Computed values

Formula; Space group; Method; Result
BaCaZnP2; Cmc21; r2SCAN+rVV10; "rms vibrational amplitude of Zn in the a direction at 298 K 0.089 Å; √⟨u_b²⟩ of Zn at 298 K 0.097 Å; rms displacement of Zn along c at 298 K 0.119 Å; rms vibrational amplitude of P in the a direction at 298 K 0.081 Å; √⟨u_b²⟩ of P at 298 K 0.087 Å; rms displacement of P along c at 298 K 0.099 Å"
cadmium selenide; P63/m; r2SCAN+rVV10; "rms displacement of Cd along c at 298 K 0.185 Å; root-mean-square displacement of cadmium perpendicular to the c axis at 298 K 0.206 Å; rms displacement of Se along c at 298 K 0.155 Å; root-mean-square displacement of selenium perpendicular to the c axis at 298 K 0.197 Å"
Sc6IrO12; R-3; r2SCAN; "rms displacement of Sc along c at 298 K 0.067 Å; root-mean-square displacement of scandium perpendicular to the c axis at 298 K 0.072 Å; rms displacement of Ir along c at 298 K 0.051 Å; root-mean-square displacement of iridium perpendicular to the c axis at 298 K 0.052 Å; rms displacement of O along c at 298 K 0.075 Å; root-mean-square displacement of oxygen perpendicular to the c axis at 298 K 0.082 Å"
YGaSi; Imma; r2SCAN; "rms vibrational amplitude of Y in the a direction at 298 K 0.077 Å; √⟨u_b²⟩ of Y at 298 K 0.074 Å; rms displacement of Y along c at 298 K 0.077 Å; rms vibrational amplitude of Ga in the a direction at 298 K 0.141 Å; √⟨u_b²⟩ of Ga at 298 K 0.073 Å; rms displacement of Ga along c at 298 K 0.071 Å"
Sr2Co(SeO3)3; P-1; r2SCAN+U; "rms vibrational amplitude of Sr in the a direction at 298 K 0.109 Å; √⟨u_b²⟩ of Sr at 298 K 0.103 Å; rms displacement of Sr along c at 298 K 0.095 Å; rms vibrational amplitude of Co in the a direction at 298 K 0.094 Å; √⟨u_b²⟩ of Co at 298 K 0.096 Å; rms displacement of Co along c at 298 K 0.094 Å"
Na2PtO2; Immm; r2SCAN; "rms vibrational amplitude of O in the a direction at 298 K 0.078 Å; √⟨u_b²⟩ of O at 298 K 0.105 Å; rms displacement of O along c at 298 K 0.088 Å"
Ba2YFeO5; P21/c; r2SCAN+U; "rms vibrational amplitude of Ba in the a direction at 298 K 0.089 Å; √⟨u_b²⟩ of Ba at 298 K 0.106 Å; rms displacement of Ba along c at 298 K 0.099 Å; rms vibrational amplitude of Y in the a direction at 298 K 0.083 Å; √⟨u_b²⟩ of Y at 298 K 0.066 Å; rms displacement of Y along c at 298 K 0.075 Å"
CaMg2SbAs; P3m1; r2SCAN+rVV10; "rms displacement of Ca along c at 298 K 0.101 Å; root-mean-square displacement of calcium perpendicular to the c axis at 298 K 0.107 Å; rms displacement of Mg along c at 298 K 0.104 Å; root-mean-square displacement of magnesium perpendicular to the c axis at 298 K 0.103 Å; rms displacement of Sb along c at 298 K 0.092 Å; root-mean-square displacement of antimony perpendicular to the c axis at 298 K 0.093 Å"
AgMnSnS4; Imma; r2SCAN; "rms vibrational amplitude of Ag in the a direction at 298 K 0.148 Å; √⟨u_b²⟩ of Ag at 298 K 0.121 Å; rms displacement of Ag along c at 298 K 0.118 Å; rms vibrational amplitude of Mn in the a direction at 298 K 0.095 Å; √⟨u_b²⟩ of Mn at 298 K 0.091 Å; rms displacement of Mn along c at 298 K 0.121 Å"
Li2B3O4F3; P212121; r2SCAN; "rms vibrational amplitude of O in the a direction at 298 K 0.161 Å; √⟨u_b²⟩ of O at 298 K 0.087 Å; rms displacement of O along c at 298 K 0.098 Å; rms vibrational amplitude of F in the a direction at 298 K 0.138 Å; √⟨u_b²⟩ of F at 298 K 0.164 Å; rms displacement of F along c at 298 K 0.144 Å"
CaSb4Te7; P-3m1; r2SCAN+rVV10; "rms displacement of Ca along c at 298 K 0.112 Å; root-mean-square displacement of calcium perpendicular to the c axis at 298 K 0.104 Å; rms displacement of Sb along c at 298 K 0.141 Å; root-mean-square displacement of antimony perpendicular to the c axis at 298 K 0.111 Å; rms displacement of Te along c at 298 K 0.117 Å; root-mean-square displacement of tellurium perpendicular to the c axis at 298 K 0.102 Å"
α-magnesium sesquicarbide; -; r2SCAN; "rms vibrational amplitude of Mg in the a direction at 298 K 0.080 Å; √⟨u_b²⟩ of Mg at 298 K 0.083 Å; rms displacement of Mg along c at 298 K 0.089 Å; rms vibrational amplitude of C in the a direction at 298 K 0.072 Å; √⟨u_b²⟩ of C at 298 K 0.079 Å; rms displacement of C along c at 298 K 0.087 Å"